{"compound": "the reaction Al(CH3CH(CH2)CH3)2* + Ti(N(CH3)2)2Cl2* → Al(CH3CH(CH2)CH3)2Cl* + Ti(N(CH3)2)2Cl* on Al-terminated Al3Ti(110)", "method": "optB88-vdW//rev-vdW-DF2", "remark": "the same calculation in rev-vdW-DF2 missed its lab check; close to its periodic image, so may depend on the cell's size; only an estimate, as no saddle converged", "ETS − EIS, with the reactants adsorbed separately as the initial state [eV]": 0.69}
{"compound": "B on Si's site with added H near the interface of SiO2 on Si(001) (model 2)", "system": "0.6 Å into the amorphous SiO2 from interface 1", "method": "DFT-HSE06", "remark": "one site in one model; not checked against measurements", "binding energy (positive = bound) relative to interstitial H located 7.0 Å into the Si, with the Fermi level at the Si valence band maximum [eV]": 1.37, "energy gained on trapping H from an interstitial site 7.0 Å deep in the Si with EF at Si midgap [eV]": 2.20, "binding energy EB in the n-type limit (EF at the Si CBM, reference: H interstitial 7.0 Å into the Si, positive means bound) [eV]": 1.85}